Computed values

Q: What does LAK on r2SCAN geometries give for an In atom (bonded to 4 O and 1 H; to 5 O without the defect; 2.13 Å from the defect) at an O vacancy holding two H (charge +2; as one H on metal and a hydroxyl; the missing O was bonded to 2 In and 2 Zn; nearest metals In at 1.9 Å, In at 2.1 Å, Zn at 2.4 Å, Zn at 3.1 Å and Ga at 3.6 Å) in low-density amorphous InGaZnO4 (5.53 g/cm³) (remark: such values missed their lab check, which had only other elements; a learned potential made the glass)?
A: The ¹¹⁵In nuclear quadrupole coupling constant (C_Q) is -207 MHz.

Q: What does r2SCAN give for an In atom (neighbours O at 2.04, 2.06, 2.12, 2.19 and 2.43 Å; nearest metal In at 3.13 Å; 2.64 Å from the defect) at an O vacancy (charge +2; the missing O was bonded to 4 In; nearest metals In at 2.5 Å, In at 2.6 Å, In at 2.6 Å, In at 2.8 Å and In at 3.3 Å) in amorphous In2O3 (remark: such values missed their lab check, which had only other elements; a learned potential made the glass)?
A: The ¹¹⁵In nuclear quadrupole coupling constant (C_Q) is -319 MHz and the quadrupolar asymmetry parameter ηQ is 0.76.

Q: What does LAK on r2SCAN geometries give for an In atom (bonded to 6 O at 2.02 to 2.49 Å) in In-Ga-Zn oxide (amorphous, 10:1:1 metal atomic ratio) (non-defective cell, melt-quench realization 1) (remark: such values missed their lab check, which had only other elements; a learned potential made the glass)?
A: The ¹¹⁵In nuclear quadrupole coupling constant (C_Q) is -350 MHz.